DFT results

compound  space group  case  theory  remark  result
Mg₂CaZnO₄  Pmm2  -  RPA@r2SCAN  doubtful: it includes the strain energy of another functional's geometry  formation energy -2.7 eV atom⁻¹
(100) LaRhPdP₂ surface  P4/nmm  6.3-Å-thick slab  r2SCAN  -  mean density of states in a window of roughly ±0.2 eV centred on EF 0.568 states/eV per atom
Sc₅IrZn₄  P4/mmm  -  BLYP  -  mean density of states in a window of roughly ±0.2 eV centred on EF 0.840 states/eV per atom
Zr3Ta3SiGe2  P-6  -  HSE06  -  formation energy -0.7 eV atom⁻¹